Simulation summary

Ta3CrN4 [C2/m, monoclinic], at 10 GPa by hybrid DFT (HSE06) → magnetization M 0.0 μ_B/atom